Computed values

[r2SCAN+rVV10] (101) face of alpha-cristobalite SiO2 carrying 4.9 hydroxyls per square nanometre as single silanols, surface O atom (bonded to H and Si, and to Hf of the adsorbate; level with the adsorbate-free surface's top heavy atom) beside the adsorbed product of the step O-H* + Hf(OMe)4 → O-Hf(OMe)3* + MeOH, 0.61 nm⁻² coverage (remark: the product may have lower forms): bond length O-H = 0.97 Å, bond length O-Si = 1.66 Å, bond length O-Hf (to the adsorbate) = 2.35 Å